First-principles data

## bond-breaking step IrF6* → IrF5* + F* on boron-precovered iridium (111), 21.3 B nm⁻², 1.03 nm² surface supercell
harmonic transition-state theory on RPBE//rev-vdW-DF2 results
remark: the surface itself rearranges; the search may have missed a lower arrangement of the layer; may be too fast, as any rise to the separated fragments isn't counted
reactive sticking coefficient at 300 °C (log10): 0.0

## bare monoclinic ZrO2(001), ordered monolayer of the thiol C10H5F17S (R-SH → RS* + H*, R = 1H,1H,2H,2H-perfluorodecyl, H* on a surface anion), 3.73 molecules per nm², 1 per cell
optB88-vdW on rev-vdW-DF2 geometries results
remark: not checked against measurements; the surface may rebuild to a lower form
grafting energy per molecule from the vapour onto the ungrafted surface (favourable when negative): -2.61 eV

## amorphous ternary oxide containing indium and gallium in a mole ratio of 1 to 2, In atom (neighbours O at 2.09, 2.10, 2.13, 2.30 and 2.38 Å; H at 1.81 Å; nearest metal Ga at 3.00 Å; 1.81 Å from the defect) at interstitial H (charge -1; as H on metal; nearest metals In at 1.8 Å, Ga at 1.9 Å, Ga at 2.6 Å, In at 2.7 Å and Ga at 3.2 Å)
r2SCAN results
remark: such values missed their lab check, which had only other elements; a learned potential made the glass; usually not the lowest form at this charge
¹¹⁵In quadrupole coupling C_Q (eQV_zz/h): -283 MHz
quadrupolar asymmetry parameter η_Q: 0.35

## oxidation of the Si-Si bond of SiH2F-SiH3 (Si cluster model) by peracetic acid(aq) with HF(aq), nonconcerted oxidation, 3 additional explicit H₂O, 1 M preformed etchant complex
ωB97M-V/SMD//B3LYP-D4 results
remark: this method missed its lab check
largest free energy barrier at 25 °C measured from the reactants or any preceding minimum: 78.8 kJ mol⁻¹
lg(k/s⁻¹) per bond from Eyring theory at 25 °C and c(preassociated etchant) = 1 mol/L: -1.0

## amorphous ternary oxide containing indium and zinc in a mole ratio of 2 to 1, O atom (neighbours In at 2.08 Å (which has 5 O), In at 2.12 Å (6 O), In at 2.18 Å (6 O)), pristine structure from quench run 8, 1 eV line broadening, absolute energy scale set by the measured peak of ZnO
r2SCAN with half a core hole results
remark: such values missed their lab check; a learned potential made the glass
O K-edge absorption onset at a cross section of 0.25 Mb: 531.05 eV
centroid energy of the O K-edge absorption spectrum between 528 and 548 eV: 538.24 eV
energy position of peak 1 of 3 in the O K-edge X-ray absorption near-edge structure: 533.6 eV
energy of the 2nd of 3 peaks in the O K-edge XANES: 538.0 eV
energy position of peak 3 of 3 in the O K-edge absorption spectrum: 539.8 eV

## Si2CN4 (Aea2, no. 41), Mn-for-Si substitution
r2SCAN with HSE06 band edges results
remark: less sure for a partly filled d or f shell; the host's gap may be too narrow; this method missed its lab check
donor level (+1/0) above E_v: 1.19 eV
donor level (+1/0) below E_c: 4.58 eV
acceptor level (0/−1) above E_v: 2.22 eV
acceptor level (0/−1) below E_c: 3.55 eV
double acceptor level (−1/−2) above E_v: 3.39 eV
double acceptor level (−1/−2) below E_c: 2.38 eV

## amorphous SiO2 with 4.1 F/nm², ligand transfer F* + Al(C2H5)3 → C2H5* + AlF(C2H5)2, which hands C2H5 to a top Si atom (originally bonded to 3 O and 1 F), surface unit cell of 1.45 nm²
r2SCAN+rVV10 results
remark: not checked against measurements; one patch of a glass that a learned potential made; the surface is metastable, as it has a lower form
energy of the lowest-energy bound state located relative to the separated reactants: -1.87 eV
energy change from the most tightly bound state found to the separated products: 1.09 eV

## bare (0001)-oriented cobalt surface, ordered monolayer of the alkyne C12H5F17 (R-C≡CH → RCC* + ½ H2, R = 1H,1H,2H,2H-perfluorodecyl), surface density 3.17 molecules per nm², 1 in each cell
rev-vdW-DF2 results
remark: not checked against measurements
grafting energy per molecule from the vapour onto the ungrafted surface (favourable when negative): -2.83 eV
monolayer formation energy per unit area from the uncoated surface and the gas (negative if favourable): -9.0 eV/nm²
bare-substrate work function: 5.23 eV

## amorphous phase of In-Ga-Zn-O with 1:2:1 cation stoichiometry, O atom (bonded to 1 In and 2 Ga; 3.83 Å from the defect) at an O vacancy (charge 0; the missing O was bonded to 2 Ga and 1 Zn; nearest metals Zn at 1.6 Å, Ga at 1.7 Å, Ga at 2.3 Å, Ga at 2.8 Å and Zn at 3.7 Å)
r2SCAN results
remark: such values missed their lab check; a learned potential made the glass
¹⁷O C_Q: 5.41 MHz
quadrupolar asymmetry parameter η_Q: 0.14

## Ga(C2H5)3 adsorbed on a bare Ta(110) slab, 0.81 intact molecules per nm²
r2SCAN+rVV10 results
remark: this method missed its lab check; at best metastable, as a reacted form is lower in r2SCAN+rVV10
adsorbate binding energy E_b (more negative = stronger binding): -2.61 eV

## IrF6 adsorbed on Si-terminated IrSi(011) (axes b < a < c) precovered with 7.6 I per nm², 1.57 nm² cell
optB88-vdW//rev-vdW-DF2 results
remark: the same calculation in rev-vdW-DF2 missed its lab check on clean surfaces; the layer rearranges into a higher form than its reference, and a lower one may exist; it may split as it lands
change in E_ads with respect to the pristine surface (positive = less strongly bound): 2.13 eV

## hexagonal La2O3 (P-3m1, no. 164), complex formed by the O self-interstitial and a Hf-for-La substitution, charge +2, spin 1/2, about C1 symmetry, nucleus: O with 1 O at 2.43 Å and 5 La at 2.65 to 2.77 Å, with the most spin
HSE06 results
atomic p spin population ρ_p (PAW sphere): 0.592 electrons